When Sn$_{3}$S$_{5}$Se (space group P3m1) ([11-20] axis strained uniaxially by +2%) is calculated with PBE0@PBE, the calculated band gap is 2.0 eV.
We ran GW (G₀W₀@PBE) on ordered Ga$_{0.5}$Al$_{0.5}$P$_{0.5}$As$_{0.5}$ (space group P3m1) (-1% equibiaxial strain in (0001)) and found that its calculated band gap is 1.7 eV.
We ran PBE on alpha′-Ag$_{3}$In (+1% equibiaxial strain in (110)) and found that its calculated band gap is 0.0 eV.
When Ga0.75Al0.25N (alloy) is measured, the optical gap is 4.2 eV (film, nanostructure, 10 K, approximate absorption edge, waveguide layer in GaN quantum dot heterostructure, photoluminescence excitation). When ordered Ga$_{0.75}$Al$_{0.25}$N (space group Pm) is calculated with GLLB-SC, the calculated band gap is 3.9 eV.